CaF2 (space group Fm-3m), neutral H interstitial, 24-atom cell by DFT (r2SCAN) -> net spin moment of the cell 1 μB